{"compound": "NbBiO4", "space_group": "P-1", "method": "the RPA on two polymorphs", "random-phase approximation (RPA) correction to the energy with respect to the initial structure [meV/atom]": 0.0, "ΔE_RPA relative to the initial structure [meV/atom]": 0.0}
{"compound": "IrSnO4", "space_group": "Cmmm", "method": "DFT-r2SCAN", "remark": "the magnetic order is undecided", "highest magnetic moment on any atom [Bohr magnetons]": 0.42, "Js [T]": 0.00, "magnitude of the spin polarisation of the Fermi-level density of states [%]": 0.00, "ferromagnetic stabilization energy relative to the lowest competing magnetic order [meV per magnetic atom]": -6}
{"compound": "ScCr2N2", "space_group": "R-3m", "method": "DFT-r2SCAN", "shear modulus G [GPa]": 122, "elastic modulus [GPa]": 291}
{"compound": "perovskite-type NbRbO3", "space_group": "Amm2", "method": "DFT-r2SCAN", "bulk modulus K [GPa]": 94}
{"compound": "Rb2GeIr3O12", "space_group": "R-3m", "method": "DFT-r2SCAN", "highest magnetic moment on any atom [Bohr magnetons]": 0.68, "Js [T]": 0.00, "magnitude of the spin polarisation of the Fermi-level density of states [%]": 0.00, "ferromagnetic stabilization energy relative to the lowest competing magnetic order [meV per magnetic atom]": -19}
{"compound": "Ga2GeO5", "space_group": "Pmmn", "method": "r2SCAN+U", "total magnetic moment per atom [Bohr magnetons per atom]": 0.00}
{"compound": "NaAsN2", "space_group": "I-42d", "method": "diffusion Monte Carlo on cohesion (with LDA's fixed nodes, against r2SCAN)", "ΔE_coh (DMC − DFT) [eV per atom]": 0.10}
{"compound": "Co4LaCa3N4", "space_group": "P-42m", "system": "double counting: fixed, bands: r2scan, kelvin: 600", "method": "r2SCAN+DMFT at 600 K with a fixed double counting, paramagnetic", "charge gap of the paramagnetic DMFT solution [eV]": 0.0, "largest dynamically screened local magnetic moment along a single axis in the paramagnetic phase (DMFT) [Bohr magnetons]": 0.84, "largest single-axis instantaneous local moment from dynamical mean-field theory [Bohr magnetons]": 1.58}